Calculated properties

At the PBEsol+SOC level, a neutral W vacancy in WCl4 (C2/m) (40-atom cell) (remark: doubtful) shows a total spin moment ms of the cell of 0.322 μB, a maximum atom-resolved spin moment of 0.075 μB and a max. abs. orbital moment on a single atom of 0.006 μB.
According to HSE12s, a neutral In vacancy in InAlO2 (R-3m) (28-atom cell) (remark: doubtful) has a total spin moment ms of the cell of 0.250 μB and a maximum atom-resolved spin moment of 0.021 μB.
At the DFT-PBEsol level, a neutral Cs vacancy in CsBC4N4 (I41/a) (40-atom cell) shows a total spin moment ms of the cell of 0.998 μB and a maximum atom-resolved spin moment of 0.026 μB.
According to DFT (LDA), a neutral native gold interstitial in AuRbI4O12 (P1, No. 1) (simulation box of 36 atoms) has a total spin moment ms of the cell of 1 μB and a maximum atom-resolved spin moment of 0.468 μB.
At the DFT-PBEsol level, calcium substituting for sodium in MgNa2H4Se2O10 (P-1, No. 2) (1/4 substitution) shows a total spin moment ms of the cell of 1 μB and a maximum atom-resolved spin moment of 0.332 μB.
According to WC, W substituting for Mg (site 1 of 2) in Mg3V2O8 (Cmce) (1 in 6) has a total spin moment ms of the cell of 3.986 μB.
At the DFT (LDA) level, zinc substituting for boron in lithium borohydride (LiBH4) (Ama2, No. 40) (1/8 substitution) shows a total spin moment ms of the cell of 1 μB and a maximum atom-resolved spin moment of 0.218 μB.
According to mTASK, P substituting for S (site 3 of 4) in KYGeS4 (P21) (1 in 16) has a total spin moment ms of the cell of 1 μB and a maximum atom-resolved spin moment of 0.342 μB.
According to MGGAC, molybdenum substituting for tantalum in tantala (Ta2O5) (Cmmm, No. 65) (doped with 25% molybdenum) has a total spin moment ms of the cell of 1.003 μB and a maximum atom-resolved spin moment of 0.868 μB.
At the DFT-PBEsol level, chlorine substituting for oxygen (2-fold site) in Hf2BiNaO6 (C2/m, No. 12) (1/18 substitution) shows a total spin moment ms of the cell of 1 μB and a maximum atom-resolved spin moment of 0.164 μB.
According to DFT-r2SCAN, a neutral Ga vacancy in Na2Ga2SSe3 (C2) (48-atom cell) has a total spin moment ms of the cell of 1 μB and a maximum atom-resolved spin moment of 0.272 μB.
At the DFT-r2SCAN level, a neutral scandium-site vacancy (site 3 of 6) in GaSc6YN8 (Pmm2, No. 25) (simulation box of 32 atoms) (remark: doubtful: the moment doesn't fit the electron count, so bands are partly filled on this k-mesh) shows a total spin moment ms of the cell of 2.672 μB and a maximum atom-resolved spin moment of 0.418 μB.
At the DFT-HSE06 level, Sr substituting for Rb (next to 3 Bi and 6 K) in Rb2K4SbBi (P-6m2) (12.5% Sr) (remark: doubtful) shows a total spin moment ms of the cell of 1 μB.
According to r2SCAN+D3(BJ), calcium substituting for molybdenum in 2H-molybdenum diselenide (doped with 12.5% calcium) (remark: doubtful: the moment doesn't fit the electron count, so bands are partly filled on this k-mesh) has a total spin moment ms of the cell of 2.312 μB and a maximum atom-resolved spin moment of 0.534 μB.
According to PBEsol+D3(BJ), selenium substituting for silicon in antifluorite magnesium silicide (1/16 substitution) (remark: doubtful) has a total spin moment ms of the cell of 0.001 μB.
At the DFT-PBEsol level, a neutral boron-site vacancy in AlBN2 (P-4m2, No. 115) (simulation box of 32 atoms) (remark: doubtful: the cell, or its vacuum, may be too small for this result) shows a total spin moment ms of the cell of 0.499 μB and a maximum atom-resolved spin moment of 0.165 μB.
At the DFT-PBEsol level, Sr substituting for La in LaGe2TaO8 (I-4) (1 in 4) (remark: doubtful) shows a total spin moment ms of the cell of 0.497 μB and a maximum atom-resolved spin moment of 0.021 μB.
At the DFT-PBEsol level, manganese substituting for silver in Sn2AgScSe4 (P2/m, No. 10) (1/4 substitution) (remark: doubtful: the moment doesn't fit the electron count, so bands are partly filled on this k-mesh) shows a total spin moment ms of the cell of 5.073 μB and a maximum atom-resolved spin moment of 4.221 μB.
At the DFT-r2SCAN level, Al substituting for Sn in SrSnF6 (R-3) (1 in 4) shows a total spin moment ms of the cell of 1 μB and a maximum atom-resolved spin moment of 0.162 μB.
At the DFT-PBEsol level, manganese substituting for iron in FeCuI4 (C2, No. 5) (1/6 substitution) shows a total spin moment ms of the cell of 1 μB and a maximum atom-resolved spin moment of 3.906 μB.
According to r2SCAN+D3(BJ), bismuth substituting for sulfur in silver thioarsenate (Ag3AsS4) (I-42m, No. 121) (1/32 substitution) has a total spin moment ms of the cell of 1 μB and a maximum atom-resolved spin moment of 0.255 μB.
According to DFT-r2SCAN, Y substituting for Ba in Ba2V2O7 (C2/m) (25% Y) has a total spin moment ms of the cell of 1 μB and a maximum atom-resolved spin moment of 0.229 μB.
According to r2SCANh, a neutral potassium-site vacancy (6-fold site) in NaK3P2O6F2 (P-3m1, No. 164) (simulation box of 28 atoms) (remark: doubtful) has a total spin moment ms of the cell of 1 μB.
According to DFT-PBEsol, a neutral gallium-site vacancy (site 1 of 6) in AlGa6InN8 (P3m1, No. 156) (simulation box of 48 atoms) (remark: doubtful: the moment doesn't fit the electron count, so bands are partly filled on this k-mesh) has a total spin moment ms of the cell of 2.36 μB and a maximum atom-resolved spin moment of 0.570 μB.